Simulation summary

initially unpassivated aluminum (100) surface with hydrogen adsorbed to an areal density of 9.4 atoms/nm², 1.27 nm² surface cell / r2SCAN+rVV10 / broken backbonds per supercell: 0.0
aminated monoclinic HfO2(001), with 3.8 bridging NH2 and 3.8 bridging OH per nm², after adsorbing 5.7 HCl per nm², 1.05 nm² cell / r2SCAN+rVV10 (remark: a rebuilt layer, which a real surface needn't reach; the starting surface has a lower form) / broken backbonds per supercell: 5
fully dehydroxylated, siloxane-bridged α-quartz SiO2(0001) following uptake of 0.7 HF/nm² on the clean surface, 1.44 nm² surface cell / r2SCAN+rVV10 (remark: a rebuilt layer, which a real surface needn't reach) / broken backbonds per supercell: 1